DFT results

- Al3InSb4 in P-43m, #215: PET-OMAD-S (machine-learned potential) shear modulus (Hill average) 26.42 GPa, Young's modulus (Hill average) 67.09 GPa, highest zone-centre vibration of the computed cell 315.3 cm⁻¹, energy of mixing from AlSb and InSb in the F-43m structure 6.775 meV/atom, Poisson's ratio (Hill average) 0.270, Vickers hardness (empirical estimate) 3.989 GPa
- Ca3SiN in Pm-3m, #221, on the lattice of Ca3GeN: DFT (PBEsol) mean distance to the nearest neighbour 2.575 Å, mean distance from the Si site to its 12 nearest neighbours 3.363 Å